crystal & case & theory & remark & minimum projectile–N distance along the trajectory [Å] & minimum projectile–Si distance along the trajectory [Å] & largest recoil energy imparted to any one silicon atom of the target [eV] & largest recoil energy imparted to any one nitrogen atom of the target [eV] \\
\hline
reconstructed, unterminated β-Si3N4(0001) slab & one impact of a neutral 50 eV Ar atom, incident along the normal, aimed at a point 0.1 Å from the middle of the widest gap between the top atoms, on a line that passes 0.24 Å from N 1.7 Å below the top and 1.54 Å from Si 1.9 Å below the top, slab at 0 K & r2SCAN molecular dynamics & one trajectory, not a mean & 1.45 & 1.75 & 5.18 & 15.02 \\